First-principles data

r2SCAN gives Fe2Ir (space group P4/mmm, tetragonal) a net moment of 2.3 μB/atom.
r2SCAN gives tetragonal diiron boride (space group I4/mcm, tetragonal) a net moment of 1.6 μB/atom. As measured, it has a saturation moment per atom of 1.27 μB (extrapolated to 0 K).
HSE06 predicts that TaNbO4 (space group I41/a) has a net moment of 0.0 μB/atom.
r2SCAN predicts that Mo4GaAlC2 (space group P-6m2) has a net moment of 0.0 μB/atom.
r2SCAN+rVV10 predicts that langasite-type STGS has a net moment of 0.0 μB/atom.
r2SCAN+rVV10 gives LiAuS (space group Fddd) a net moment of 0.0 μB/atom.
r2SCAN predicts that NbNi15Si24 (space group P3m1) has a net moment of 0.0 μB/atom.
r2SCAN+rVV10 predicts that tetragonal strontium magnesium tungstate has a net moment of 0.0 μB/atom.
r2SCAN+rVV10 predicts that Sr3CuAg2 (space group Cmcm, orthorhombic) has a net moment of 0.0 μB/atom.
r2SCAN gives TaNb4B4 (space group I4/m, tetragonal) a net moment of 0.0 μB/atom.
r2SCAN+rVV10 gives C49 hafnium disilicide (space group Cmcm, orthorhombic) a net moment of 0.0 μB/atom.
r2SCAN gives La4CoSn8 (space group Pmm2, orthorhombic) a net moment of 0.0 μB/atom.
optB86b-vdW gives ZrTiS6 (space group Pm) a net moment of 0.0 μB/atom.
r2SCAN gives Zr4Zn2S (space group Fd-3m, cubic) (remark: the magnetic order is undecided) a net moment of 0.2 μB/atom.
rev-vdW-DF2 gives PtTe (space group R-3m, rhombohedral) a net moment of 0.0 μB/atom.
HSE06 predicts that barium germanate (BaGeO3) (space group P212121, orthorhombic) has a net moment of 0.0 μB/atom.
r2SCAN gives Tl2ThTe3 (space group C2/m, monoclinic) a net moment of 0.0 μB/atom.
r2SCAN+rVV10 predicts that Rh3Te4 (space group C2/m, monoclinic) has a net moment of 0.0 μB/atom.
r2SCAN+rVV10 gives Na8SnSb4 (space group Fd-3m) a net moment of 0.0 μB/atom.
r2SCAN+rVV10 predicts that MnGe2Se4 (space group C2/m, monoclinic) has a net moment of 0.0 μB/atom.
optB88-vdW predicts that orthorhombic germanium monosulfide (space group Pnma, orthorhombic) has a net moment of 0.0 μB/atom.
HSE06 gives Gd2ZrO5 (space group P21/c, monoclinic) (remark: the magnetic order is undecided) a net moment of 0.0 μB/atom.
r2SCAN gives Sr3CrN4 (space group Pbca, orthorhombic) a net moment of 0.0 μB/atom.
r2SCAN predicts that SrCaMgSi2O7 (space group P21, monoclinic) has a net moment of 0.0 μB/atom.